Q: What does r2SCAN+U shifted to the HSE06 gap give for monoclinic AlCrW₂O₈ (aluminum chromium tungsten oxide) (P2/c, No. 13)?
A: The n(0) is 2.44, the optical permittivity ε_opt is 5.93, the index of refraction at 589 nm is 2.51, the optical anisotropy Δn in the long-wavelength limit is 0.118, the birefringence at a wavelength of 589 nm is 0.309 and the direct absorption edge (α = 1 μm⁻¹) is 1.45 eV.